Simulation summary

We ran r²SCAN on AsLaRh2Si in I4mm, no. 107 and found that its resistivity from phonons at 300 K (in the basal plane) is 65.82 μΩ cm, its resistivity from phonons at 300 K (along c) is 31.63 μΩ cm, its electron-phonon coupling constant λ is 0.587 and its electrons' mean free path at 300 K is 4.525 nm.